Computed values

| Formula | Case | Functional | Remark | Intrinsic E$_c$ from the steepest slope of the path (forward) [MV/cm] | Theoretical intrinsic coercivity from the steepest slope of the polarization-reversal path, backward [MV/cm] |
|---|---|---|---|---|---|
| Be-doped polar orthorhombic ZrO$_2$ (Pca2₁) with Be on 3.12% of cation sites and charge-compensating vacancies on 1.56% of O sites | (111)-oriented film at 0% epitaxial strain, biaxial, one Zr$_{31}$BeO$_{63}$ special quasirandom structure, uniform switching through the Pbcm phase, oxygen ions passing through the cation planes | DFT-PBEsol | the same calculation in r2SCAN+rVV10 missed its lab check; real films switch at far lower fields | 23.3 | 13.7 |
| wurtzite AlN with Ga on 8.33% of the cation sites and La on 8.33% of the cation sites | stress-free, one quasi-random Al40Ga4La4N48 cell, uniform polarization reversal through the layered hexagonal structure | r2SCAN+rVV10 | this method missed its lab check; real films switch at far lower fields | 34.3 | 33.5 |
| Sr-doped polar orthorhombic Hf$_{0.25}$Zr$_{0.75}$O$_2$ (Pca2₁) with Sr on 3.12% of cation sites and charge-compensating vacancies on 1.56% of O sites | zero stress, one Zr$_{24}$Hf$_7$SrO$_{63}$ SQS supercell, coherent switching, oxygen moving across the cation planes, Pbcm pathway | DFT (LDA) | the same calculation in r2SCAN+rVV10 missed its lab check; real films switch at far lower fields | 15.9 | 16.2 |
| anion-substituted wurtzite Al$_{0.75}$Sc$_{0.25}$N with 4.17 C and 4.17 O atoms per 100 anion sites | 0 GPa, one Al$_{36}$Sc$_{12}$C$_2$N$_{44}$O$_2$ quasirandom supercell, spatially uniform +P to −P switching through P6_3/mmc | DFT-r2SCAN | the same calculation in r2SCAN+rVV10 missed its lab check; real films switch at far lower fields | 16.3 | 16.6 |
| orthorhombic Pca2_1 HfO$_2$:Sr (3.12% of cation sites) with compensating vacancies on 1.56% and additional uncompensated vacancies on 1.56% of the O sites | mechanically free, single SQS configuration Hf$_{31}$SrO$_{62}$, uniform polarization flip, spacer layers turn polar and polar layers turn into spacers | DFT-PBEsol | the same calculation in r2SCAN+rVV10 missed its lab check; another path to the same state is lower; real films switch at far lower fields | 15.9 | 13.6 |
| wz-AlN containing Mg and Zr at overall cation-site fractions of 25% and 25%, with the dopants arranged in unbroken columns along [0001] | free of stress, Al$_{24}$Mg$_{12}$Zr$_{12}$N$_{48}$ per cell, coherent 180° polarization switching through the hexagonal layered form | r2SCAN+rVV10 | this method missed its lab check; real films switch at far lower fields | 10.9 | 11.0 |
| Lu-doped polar orthorhombic ZrO$_2$ (Pca2₁) with Lu on 6.25% of cation sites and charge-compensating vacancies on 1.56% of O sites | (111)-oriented film at 0% epitaxial strain, biaxial, one Zr$_{30}$Lu$_2$O$_{63}$ special quasirandom structure, uniform switching through the Pbcm phase, oxygen ions passing through the cation planes | r2SCAN+rVV10 | this method missed its lab check; real films switch at far lower fields | 15.9 | 14.6 |
| polar orthorhombic (Pca21) HfO2 with Sr on 3.12% of the cation sites and Nb on 6.25% of the cation sites | stress-free, one quasi-random Hf29Nb2SrO64 cell, uniform polarization reversal with oxygen crossing the cation planes, through Pbcm | DFT-PBEsol | the same calculation in r2SCAN+rVV10 missed its lab check; real films switch at far lower fields | 18.4 | 19.5 |